{"compound": "Ti5Ga3S", "space_group": "P63/mcm", "method": "r2SCAN meta-GGA", "rigidity modulus [GPa]": 93.0, "E-modulus [GPa]": 225, "Poisson ratio (ν)": 0.21, "ρ_calc [g cm⁻³]": 5.62, "incompressibility K [GPa]": 129, "universal anisotropy index A^U": 0.03}
{"compound": "monoclinic Co2IrNiSe8", "space_group": "P2/m", "method": "HSE06 hybrid DFT", "calculated E_gap [eV]": 0.0}
{"compound": "cubic Ag4Cu6F19", "space_group": "I23", "method": "r2SCAN meta-GGA", "B/G": 3.74, "longitudinal wave speed cL [km s⁻¹]": 3.83, "transverse sound velocity [km s⁻¹]": 1.70, "Debye sound velocity vD [km s⁻¹]": 1.92, "θ_Debye [K]": 242, "minimum lattice thermal conductivity [W/m·K]": 0.72}
{"compound": "trigonal BiMgO6Pa", "space_group": "P312", "method": "r²SCAN shifted to the HSE06 gap", "threshold energy for direct absorption of 1 per micrometer [eV]": 3.44, "calculated excess of the optical onset over the energy gap [eV]": 0.16, "threshold energy for direct absorption of 10 per micrometer [eV]": 4.28, "α_dir(589 nm) [per μm]": 0.00, "ideal solar cell efficiency η (thickness L = 0.5 μm, direct absorption) [%]": 1.3}
{"compound": "trigonal CInTiV", "space_group": "P-3m1", "method": "r2SCAN meta-GGA", "formation energy [eV per atom]": -0.6}
{"compound": "trigonal As2O8SrZr", "space_group": "P-3m1", "method": "r2SCAN meta-GGA", "me* (∥ ab) [mₑ]": 0.54, "electron effective mass me* along the c direction [mₑ]": 3.5}
{"compound": "tetragonal Ga3Pd12W", "space_group": "P4/mmm", "method": "r2SCAN meta-GGA", "electric field gradient Vzz at W [×10²¹ V/m²]": 4.74, "ηQ(W)": 0.00}
{"compound": "monoclinic Br4INSc4", "space_group": "C2/m", "method": "r²SCAN+rVV10", "small-sphere absorption in water over the 400–700 nm range [μm²/μm³]": 20, "small-sphere absorption in water over the 700–1350 nm range [μm²/μm³]": 9.8}
{"compound": "orthorhombic GdLuO3", "space_group": "Pnma", "method": "r2SCAN meta-GGA", "Lu 4f orbital occupancy per atom": 14, "mean energy of the filled lutetium 4f states measured from the valence band edge [eV]": -1.42, "O 2p orbital occupancy per atom": 4.9, "mean energy of the filled oxygen 2p states measured from the valence band edge [eV]": -1.98}
{"compound": "orthorhombic BCaO4Pr", "space_group": "Pnma", "method": "r2SCAN meta-GGA", "m*_DOS (electrons) [mₑ]": 0.63, "effective density of states for electrons at T = 300 K [cm^-3]": 1.3e+19, "energy offset of the second conduction band from the first [eV]": 0.27, "hole mass [mₑ]": 1.9, "density of states effective mass of holes [mₑ]": 2.1, "effective density of states in the valence band at 300 K [cm^-3]": 7.6e+19}
{"compound": "TiMoSi", "space_group": "Pnma", "method": "r2SCAN meta-GGA", "electronic density of states at the Fermi level N(EF) [per eV per atom]": 0.46}
{"compound": "orthorhombic Cu2InMg6", "space_group": "Immm", "method": "r2SCAN meta-GGA", "formation energy [eV per atom]": -0.1}
{"compound": "triclinic C4H14Br4N2Pb", "space_group": "P-1", "method": "r²SCAN+rVV10 shifted to the HSE06 gap", "threshold energy for direct absorption of 1 per micrometer [eV]": 3.30, "calculated excess of the optical onset over the energy gap [eV]": 0.05, "threshold energy for direct absorption of 10 per micrometer [eV]": 3.96, "α_dir(589 nm) [per μm]": 0.00, "ideal solar cell efficiency η (thickness L = 0.5 μm, direct absorption) [%]": 2.3}
{"compound": "monoclinic CdLi2S4U", "space_group": "P2/m", "method": "HSE06 hybrid DFT", "calculated E_gap [eV]": 2.3}
{"compound": "tetragonal Au2LaSr", "space_group": "P4/mmm", "method": "r2SCAN meta-GGA", "real permittivity ε′ at 633 nm": -8.0, "optical dielectric constant (imaginary part, 633 nm)": 11}
{"compound": "tetragonal CMgMn2Ru", "space_group": "P4/mmm", "method": "r2SCAN meta-GGA", "imaginary part of the interband dielectric function at 3 eV": 12, "imaginary part of the interband dielectric function at 5 eV": 7.4}